Computed values

an extra Ru atom in amorphous LaAlO3, charge +2, Fermi level at mid-gap, mean over cells' lowest sites by DD-PBE0 on r2SCAN geometries (remark: not checked against measurements; a learned potential made the glass) → solution energy (atomic Ru reference) -3.32 eV
Ir interstitial in a-Si₃N₄, net charge +2, Fermi energy at midgap, cell average over ground-state sites by DD-PBE0 on r2SCAN geometries (remark: not checked against measurements; a learned potential made the glass; the guest binds to a flaw of the glass in some cells) → solution energy (atomic Ir reference) -2.56 eV